1. bare amorphous HfO2, reaction [C6H5N]H* + MoO2Cl2 → [C6H5N]MoO2Cl* + HCl at a full inhibitor layer of aniline (bound by aniline → C6H6N* + H*; 1.7 per nm²), less one molecule per cell,, 1.19 nm² cell, gas at 10 Pa: transition-state theory on HSE06-D3(BJ)//r2SCAN+rVV10 (remark: not checked against measurements; one patch of a glass that a learned potential made; the reference layer relaxed to a lower form; with estimated vibrations) log10 of the reactive sticking probability at 400 °C 0.0
2. amorphous SiO2 film surface with an areal OH density of 4.1/nm², reaction [C4H9O3P]H* + Ru(EtCp)(dmpd) → [C4H9O3P]Ru(EtCp)* + Hdmpd (Ru(EtCp)(dmpd) = (2,4-dimethylpentadienyl)(ethylcyclopentadienyl)ruthenium) at a full inhibitor layer of butylphosphonic acid (bound by BuPO3H2 + OH* → PC4H10O3* + H2O; 3.4 per nm²), 1.45 nm² periodic slab, gas held at 10 Pa: transition-state theory on optB88-vdW//r2SCAN+rVV10 (remark: not checked against measurements; a higher saddle may lie on the way; an unconfirmed saddle; one patch of a glass that a learned potential made; the slab has a lower form; with estimated vibrations) log10 of the reactive sticking probability at 250 °C -10.0
3. bare Mo(110), reaction C4H10O3P* + H2 → BuPO3H2 + H* at a full inhibitor layer of butylphosphonic acid (bound by BuPO3H2 → PC4H10O3* + ½ H2; 5.9 per nm²), 1.54 nm² cell, gas at 10 Pa: transition-state theory on rev-vdW-DF2//r2SCAN+rVV10 (remark: r2SCAN+rVV10 missed its lab check on layers' densities and losses; a higher saddle may lie on the way; a lower path may exist; other bonds change too) log10 of the reactive sticking probability at 250 °C -13.4
4. bare TiN(100) surface, reaction [C2H6N]* + WCl5 → Cl* + [C2H6N]WCl4* at a full inhibitor layer of bis(dimethylamino)dimethylsilane (bound by SiMe2(NMe2)2 → SiC4H12N* + C2H6N*; 1.1 per nm²), 1.78 nm² periodic slab, gas held at 10 Pa: transition-state theory on r2SCAN+rVV10 (remark: not checked against measurements; from a constrained structure, not a true saddle; no saddle was found; with estimated vibrations) log10 of the reactive sticking probability at 400 °C 0.0
5. bare ruthenium(0001), reaction [C2H5O]* + Ru(PhEt)(Et-chd) → [C2H5O]Ru(PhEt)* + Et-chd (Ru(PhEt)(Et-chd) = (1-ethyl-1,4-cyclohexadiene)(ethylbenzene)ruthenium) at a full inhibitor layer of ethanol (bound by EtOH → C2H5O* + ½ H2; 5.7 per nm²), 1.57 nm² periodic slab, gas held at 10 Pa: transition-state theory on optB88-vdW//r2SCAN+rVV10 (remark: not checked against measurements; from a constrained structure, not a true saddle; the products lie above the transition state; with estimated vibrations) log10 of the reactive sticking probability at 250 °C -24.1
6. amorphous MoO3 with 4.1 OH/nm² (model of the native oxide on Mo), reaction O-H* + MoCl5 → O-MoCl4* + HCl at a full inhibitor layer of acetic acid (bound by AcOH + OH* → C2H3O2* + H2O; 4.1 per nm²), less one molecule per cell,, 1.46 nm² periodic slab, gas held at 10 Pa: transition-state theory on r2SCAN+rVV10 (remark: not checked against measurements; a structure isn't fully relaxed; from a constrained structure, not a true saddle; one patch of a glass that a learned potential made; the products lie above the transition state; the reference layer relaxed to a lower form; with estimated vibrations) log10 of the reactive sticking probability at 400 °C -1.7
7. bare tungsten(110), reaction [C8H17S]* + MoCl5 → Cl* + [C8H17S]MoCl4 at a full inhibitor layer of 1-octanethiol (bound by OctSH → C8H17S* + ½ H2; 6.1 per nm²), 1.48 nm² periodic slab, gas held at 10 Pa: transition-state theory on r2SCAN+rVV10 (remark: not checked against measurements; a higher saddle may lie on the way; from a constrained structure, not a true saddle; the top may be a constrained point on the way into the layer; with estimated vibrations) log10 of the reactive sticking probability at 400 °C -17.5
8. bare C54-phase TiSi2(001), reaction C5H7O2* + H2O → Hacac + OH* at a full inhibitor layer of acetylacetone (enol) (bound by Hacac → C5H7O2* + H*; 2.6 per nm²), 1.57 nm² periodic slab, gas held at 10 Pa: transition-state theory on r2SCAN+rVV10 (remark: this method missed its lab check on layers' densities and losses; the slab has a lower form) log10 of the reactive sticking probability at 250 °C -10.4
9. non-crystalline Si3N4 with 4.3 surface NH2 and 4.3 surface NH per square nanometer, reaction N-H* + SiHCl3 → N-SiHCl2* + HCl, 1.16 nm² periodic slab, gas held at 10 Pa: transition-state theory on optB88-vdW//r2SCAN+rVV10 (remark: r2SCAN+rVV10 missed its lab check on sticking probabilities; a lower path may exist; an adduct forms first, over the path's highest saddle; its edge-sharing tetrahedra may be unusually reactive; one patch of a glass that a learned potential made; the slab has a lower form) log10 of the reactive sticking probability at 250 °C -2.9
10. amorphous Al2O3 with 7.2 OH per nm², reaction O-H* + MoF6 → O-MoF5* + HF at a full inhibitor layer of acetic acid (bound by AcOH + OH* → C2H3O2* + H2O; 5.4 per nm²), 1.11 nm² cell, gas at 10 Pa: transition-state theory on HSE06-D3(BJ)//r2SCAN+rVV10 (remark: not checked against measurements; from a constrained structure, not a true saddle; one patch of a glass that a learned potential made; the constraint may raise the top; the inhibitors move aside, over an unknown barrier; the reference layer relaxed to a lower form; the slab has a lower form; the true top may be higher; with estimated vibrations) log10 of the reactive sticking probability at 400 °C -25.9
11. bare cobalt(0001), reaction Mo(PhEt)2 → C16H19Mo* + H* (by C-H scission; Mo(PhEt)2 = bis(ethylbenzene)molybdenum), 1.47 nm² periodic slab, gas held at 10 Pa: transition-state theory on optB88-vdW//r2SCAN+rVV10 (remark: r2SCAN+rVV10 missed its lab check on sticking probabilities; a higher saddle may lie on the way; a lower path may exist; a structure isn't fully relaxed; with estimated vibrations) log10 of the reactive sticking probability at 250 °C 0.0